Calculated properties

KAgF2 (R-3m) / HSE06 / volume 22.8 Å³/atom
Na3BiS4 (I-43m), on the lattice of Na3SbS4 / r2SCANh / calculated smallest direct gap 1.790 eV
hexagonal potassium mercury antimonide KHgSb (P63/mmc, No. 194) / revPBE0 (remark: doubtful) / calculated smallest direct gap 0.231 eV
orthorhombic zinc lead tin telluride ZnPb2Sn2Te5 (Imm2, No. 44) / HSE06 / energy of formation -0.32 eV/atom
Sr2CaSSe2 (C2/c) / PBEsol / calculated band gap 2.00 eV
FePtO3 (R-3) / PBEsol+SOC (remark: not the ground state) / largest spin moment on one atom 3.480 μB / largest orbital moment on one atom, in size 0.060 μB
orthorhombic copper(I) dicyanamide (Cmcm, No. 63), +2% biaxial strain in the (001) plane, other dimensions held / TPSS / calculated band gap 2.67 eV
TlSrSCl (R3m), on the lattice of KSrSCl / TASK / calculated band gap 4.16 eV